First-principles data

PBEsol gives a double perovskite Ba2YNbO6(110) slab (11.9 Å film) a mean nearest-neighbour (NN) spacing of 2.145 Å, a distance between the top and bottom atomic planes of the slab of 11.25 Å and a shortest nearest-neighbor distance of 1.833 Å.
PBEsol gives Zn(Mg)× in trigonal MgZn3S2Se2 (P3m1) (32-atom cell, from the pure elements) a defect formation energy of 1.20 eV.
PBE+D3 gives Ga4C (R-3m) (remark: doubtful: it includes the strain energy of another functional's geometry) a ΔEf of 0.28 eV atom⁻¹.
PBEsol gives HfZr3Si2N8 (Pm) (remark: doubtful: it includes the strain energy of another functional's geometry) a ΔEf of -1.48 eV atom⁻¹.
PBE predicts that cubic K4Br3Cl (Im-3m) has a mean high-frequency relative permittivity of 2.849, a directionally averaged long-wavelength refractive index of 1.688 and a ne − no of 0.000.
PBEsol predicts that V(N)× (site 1 of 2) in β-Sn3N4 (28-atom cell) (remark: doubtful) has a net μ_spin per cell of 0.179 Bohr magnetons and a largest on-site spin moment of 0.007 Bohr magnetons.
PW91 gives rhombohedral LiFe6Si2Ge2 (R3m) (remark: doubtful: it includes the strain energy of another functional's geometry) a ΔEf of -0.25 eV atom⁻¹.
PBEsol gives a CuPt-ordered InAlP2(11-20) slab (4.0 Å film) a surface energy γ of 0.65 J/m2.